Computed values

[DD-PBE0 on HSE06 geometries] theta-Al2O3, Hf dopant on an Al site neighboring a Hf dopant on an Al site, charge +1, spin 1/2, on the Al site with 6 O at a mean 1.93 Å and the Al site with 6 O at a mean 1.93 Å, about Cs symmetry, nucleus: Al with 4 O at 1.74 to 1.75 Å, 3.31 Å from the atom with the most spin (remark: the isotropic part lacks core polarization): a_iso(²⁷Al) = 10.5 MHz, ²⁷Al anisotropic hyperfine constant b (A∥ = a + 2b) = 0.86 MHz
[r²SCAN+rVV10//rev-vdW-DF2] cyclo-CH2CH2CH2CHCH_ads at the Hf/N-terminated HfN(100) surface (remark: the same calculation in rev-vdW-DF2 missed its lab check): E_ads (negative if bound) = -1.61 eV, ΔE_form (ref. CH4(g) and H2(g)) = 3.82 eV
[r²SCAN] amorphous HfSiO4 with one added La atom, charge +1, mean over cells' lowest sites (remark: a learned potential made the glass; charge or spin leaves the guest in some cells): Bader charge of La = 2.18 e, total magnetization = 0.0 Bohr magnetons
[r²SCAN ΔSCF] amorphous In-Zn-O with In:Zn = 1:2, O atom (of those within 4 Å) whose 1s level changes most at an O vacancy (charge 0) (remark: not checked against measurements; a learned potential made the glass; some sites may ionize in a larger cell; some sites aren't minima in HSE06; some sites include a lasting rearrangement of the glass): average O 1s binding energy shift of 26 sites with respect to the O average in the defect-free film = -0.05 eV, ΔBE(O 1s) relative to the O mean in the defect-free film (min of 26 sites) = -0.67 eV, O 1s chemical shift with respect to the average O 1s binding energy in the defect-free film, highest of 26 sites = 0.61 eV, 1σ spread of the O 1s core-level binding-energy shift over 26 sites = 0.28 eV, average O 1s BE shift for the 8 sites with 2 In and 2 Zn nearest neighbors (vs. the O mean in the defect-free film) = 0.01 eV, average O 1s BE shift for the 3 sites with 1 In and 2 Zn nearest neighbors (vs. the O mean in the defect-free film) = -0.21 eV
[r²SCAN] a Si dangling bond (backed by two C and one N) with B in place of the Si near the interface of nitrided SiO2 on 4H-SiC(11-20), 0.7 Å into the 4H-SiC from interface 2 (remark: one site in one model; not checked against measurements): passivation reaction energy (negative if exothermic) exchanging atoms with α-rhombohedral B and Si (Fermi level at mid-gap of 4H-SiC) = -0.13 eV
[HSE06 on r²SCAN geometries] Ge in Fd-3m, Te on Ge's site at the 90° Shockley partial, Burgers vector 1/6⟨112⟩, line along ⟨110⟩, glide plane (111), core structure: glide set, with the double-period reconstruction, one defect per 16.1 Å of line (remark: not checked against measurements; an electronic state is unsure): stable q (core site, EF − EV = Eg/2) = 1 e, ground-state charge of the defect in bulk material away from the dislocation, EF at the middle of the band gap = 2 e, +2/+1 charge-state transition energy at the dislocation core, referenced to the bulk valence band edge = 0.10 eV, +1/0 charge-state transition energy at the dislocation core, referenced to the bulk valence band edge = 0.40 eV, (+2/+1) transition level above the bulk valence band maximum for the defect in bulk material = 0.60 eV
[r²SCAN+rVV10] LaCl3 bulk in P63/m, etch reaction LaCl3(s) + 2 HCOOH(g) → LaCl(HCOO)2(g) + 2 HCl(g): overall energy of reaction per atom etched = 3.14 eV
[rev-vdW-DF2] bare AlN(10-10), ordered monolayer of the carboxylic acid C7H6O2 (R-COOH → RCOO* + H*, R = phenyl, H* on a surface anion), 3.24 molecules per nm², 1 per cell (remark: not checked against measurements): energy of reaction per attached molecule starting from the unfunctionalised substrate and the gas (negative if downhill) = -4.83 eV, area-normalized reaction energy with respect to the uncoated substrate and the vapor (negative values favorable) = -15.6 eV/nm²
[r²SCAN] GaP in F-43m, Si on P's site at the Ga core of the Lomer edge dislocation, Burgers vector 1/2⟨110⟩, line along ⟨110⟩, glide plane (001), core structure: 5/7 ring, one defect per 15.4 Å of line (remark: this method missed its lab check in Si; includes the potential of a charged line, which depends on the cell; the crystal between the cell's cores is strongly sheared): Eb to the dislocation (q = -1, Eb > 0 attractive) = 0.52 eV
[rev-vdW-DF2] a 6-atom Ti cluster on bare rutile TiO2(110), unreacted with the surface (remark: the same calculation in r2SCAN+rVV10 missed its lab check; a larger cell may hold a lower, longer shape; rests on an intact structure that is metastable against reacting with the surface; depends on the slab's thickness; the flat form isn't level): heaped or upright minus flat-lying energy difference = -0.13 eV
[r²SCAN] sphalerite (ZnS), Li dopant on a Zn site neighboring a vacant Zn site, in the lowest form on its migration path (remark: the pair may not be bound; not checked against measurements): lowest eigenvalue of the elastic dipole tensor in charge state -3, with the Fermi level at the VBM (positive for lattice expansion) = -3.7 eV, middle of the three eigenvalues of the elastic dipole P, charge state q = -3, Fermi level pinned at the VBM, P > 0 for expansion = -3.3 eV, highest principal component of the elastic dipole tensor, P_max (charge state -3, Fermi level at the valence band maximum, positive for expansion of the host) = -3.1 eV
[HSE06-D3(BJ)//r²SCAN+rVV10 with a CCSD(T) cluster correction] (101)-oriented alpha-cristobalite SiO2 with a silanol number of 4.9 OH/nm2 (all single silanols), reaction O-H* + GeCl4 + NH3 → O-GeCl3* + NH3·HCl (first ligand exchange), 1.63 nm² cell (remark: r2SCAN+rVV10 missed its lab check on barriers): energy barrier relative to the adsorbed reactants = 0.27 eV, ΔETS (vs. separated reactants) = -0.91 eV, reverse activation energy relative to the adsorbed products = 0.81 eV